Calculated properties

According to r²SCAN+rVV10 with HSE06 band edges, the BeTe(110) [F-43m]/Sr2TiO4(001) [I4/mmm] interface has a valence-band offset (BeTe minus Sr2TiO4) of -0.257 eV and a conduction-band offset (BeTe minus Sr2TiO4) of -1.41 eV. At the r²SCAN+rVV10 level, FePt(101) [P4/mmm]/Ti2GaC(0001) [P6_3/mmc] shows a work of interfacial separation of 5.02 J m-2 and a shortest nearest-neighbour distance across the interface of 2.56 angstrom. At the r2SCAN meta-GGA level, a 4H-SiC channel with a Tb2O3 dielectric (remark: a learned potential made the glass) shows a volumetric mass density of the gate dielectric of 7.70 g/cm3 and an ion-clamped dielectric constant of the insulator of 3.81. According to r²SCAN+rVV10, Nb(100) [Im-3m]/Hf2S(10-12) [P6_3/mmc] has a work of interfacial separation of 4.21 J m-2, a shortest nearest-neighbour distance across the interface of 2.71 angstrom and a contact potential difference (CPD) of -0.363 eV.